Ag₂MnSb₂S₆ in #12 by DFT-r2SCAN -> minimum Mn–S interatomic distance 2.54 Å, minimum Sb–S interatomic distance 2.61 Å, minimum Ag–S interatomic distance 2.68 Å